1. Fe5Ir [Cmmm], 5 GPa: DFT-r2SCAN DOS within ~0.2 eV of E_F 0.487 states/eV per atom, spin polarization near the Fermi level -32.50 %, maximum atom-resolved spin moment 2.825 Bohr magnetons
2. SnGe2C3Si2 [P1], biaxial ε_∥ = -2.4%, (001) plane: DFT-PBEsol strain-induced change in total energy 13.76 meV atom⁻¹, avg. in-plane stress (+ = tension) -6.532 GPa